{"formula": "ordered NaTa₀.₅Nb₀.₅O₃", "sg": "P4/mmm, #123", "case": "uniaxial strain ∥ [110]: +3.6%", "xc": "DFT (LDA)", "average volume per atom [Å^3/atom]": 12.2}
{"formula": "InTe (indium(II) telluride)", "case": "2D sheet", "xc": "DFT-PBEsol", "average nearest-neighbor distance [Å]": 2.801, "distance between the outermost atomic planes [Å]": 3.725, "a [Å]": 4.270, "unit cell dimension b [Å]": 11.25, "average nearest-neighbor distance at the 3-coordinate Te site [Å]": 2.853}
{"formula": "Hf₂ZrNbN₄", "sg": "Cmmm, #65", "xc": "DFT-PBEsol", "remark": "without LO-TO splitting", "highest phonon wavenumber at q = 0 (without LO–TO splitting) [cm-1]": 541}
{"formula": "CdI₂ (cadmium diiodide)", "case": "2D sheet", "xc": "HSEsol", "calculated lowest direct bandgap [eV]": 3.670}
{"formula": "Cd₂HgS₃", "sg": "Imm2, #44", "case": "-1.5% biaxial strain parallel to (001)", "xc": "MACE-MPA-0+D3(BJ) (machine-learned potential)", "energy difference ΔE with respect to the unstrained lattice [meV per atom]": 1.071, "half-trace of the in-plane stress tensor (compression negative) [GPa]": -0.461}
{"formula": "Cd3Mg3SSe5", "sg": "P3m1", "xc": "DFT-PBEsol", "remark": "without LO-TO splitting", "highest phonon wavenumber at q = 0 (without LO–TO splitting) [cm-1]": 359}
{"formula": "MgZn2O3", "sg": "Cmc21", "xc": "DFT-PBE", "longest O bond length in the first coordination shell [Å]": 2.018}
{"formula": "TiW₃", "sg": "Ama2, #40", "xc": "r2SCAN+SOC", "calculated band gap [eV]": 0.00}